Simulation summary

- CdI2-type FeBr2 [P-3m1]: DFT (LDA) density of states within about 0.4 eV of the Fermi level 0.944 states/eV per atom, spin polarisation near the Fermi level -97.96 %, largest spin moment on one atom 3.339 μB; vs experiment: ordered moment = 4.4 μB (hexagonal, for Fe, neutron diffraction)